Simulation summary

We ran PBE on the (11-20) face of hcp Rh (9.5-Å-thick slab) and found that its computed band gap is 0.00 eV. In the lab, bulk Rh (Fm-3m) shows a band gap of 0 eV (a metal, no gap).
We ran HSE06 on the (1 0 0) face of orthorhombic SrBiO2Br in No. 63 (8.8-Å-thick slab) and found that its computed band gap is 2.35 eV.